DFT results

Q: What does r²SCAN on r²SCAN+rVV10 geometries give for a Ru atom (in O4Ru; bonded to 4 O) of reacted RuO4 (turned into CH3O4Ru (with CH3 from the slab, on Si)) on α-cristobalite SiO2(101) with a surface Si–CH3 density of 4.9 nm⁻² (surface coverage 0.61 nm⁻²) (remark: other products may be lower)?
A: The Bader atomic charge q(Ru) in the electronic ground state is 1.91 e.

Task: estimate the r²SCAN on r²SCAN+rVV10 geometries result for a Ru atom (bonded to 6 C, and to 4 W of the surface) of intact adsorbed RuCp2 on adsorbate-free W (110) facet (surface coverage 0.88 nm⁻²) (remark: partly dissociated, with a bond stretched by over 18%).
Answer: Bader atomic charge q(Ru) in the electronic ground state -0.09 e, q_Bader(Ru) with the core hole (hole charge included) -0.32 e and number of electrons gained by the adsorbate on core-hole formation from Bader analysis, which overestimates the charge transfer 1.07

Q: What does r²SCAN on r²SCAN+rVV10 geometries give for a surface Ru atom (bonded to 9 Ru, and to N and Si of the adsorbate; 1.2 Å below the adsorbate-free surface's top heavy atom) beside reacted SiH2(NEt2)2 (split into C8H20N2Si (on O and Ru) and 2 × H (on Ru)) on Ru(0001), with a quarter layer of O in hcp hollows (2×2) (coverage 0.57 per nm²) (remark: other products may be lower)?
A: The Bader atomic charge q(Ru) in the electronic ground state is 0.13 e and the q_Bader(Ru) with the core hole (hole charge included) is -0.17 e.

Q: What does r²SCAN give for an added Ru atom in a-TeO2 (q = 0, cell-to-cell mean) (remark: a learned potential made the glass)?
A: The Bader charge of Ru at the start of migration is 1.02 e, the total spin moment at the initial state (IS) of the hop is 0.0 μ_B, the first-neighbor distance of Ru at the starting point of the migration path is 2.04 Å and the elastic strain energy of the glass network at the start of migration is 5.22 eV.